{"compound": "C15 KBi2", "method": "DFT-PBEsol", "phonon-limited resistivity at 300 K along the best direction, with spin-orbit coupling [μΩ cm]": 42.17, "ratio of the highest to the lowest resistivity by direction, with spin-orbit coupling": 1.00, "phonon-limited resistivity at 77 K by Ziman's formula, with spin-orbit coupling [μΩ cm]": 9.96, "rise of the phonon-limited resistivity with temperature at 300 K, with spin-orbit coupling [% per K]": 0.337, "Drude lifetime of the electrons at 300 K, with spin-orbit coupling [fs]": 5.4, "plasma energy in PBEsol, with spin-orbit coupling [eV]": 4.64}
{"compound": "LiHgPO4", "space_group": "P-421m", "method": "DFT-r2SCAN", "computed band gap [eV]": 2.50}
{"compound": "Sr4Cu2O7", "space_group": "P21/c, #14", "method": "perturbation theory (r2SCAN+U)", "electronic permittivity, as AMSET was given it": 6.1}
{"compound": "BaAg2F4", "space_group": "Pnma, #62", "system": "(001) surface", "method": "DFT-r2SCAN", "ionization potential [eV]": 5.86}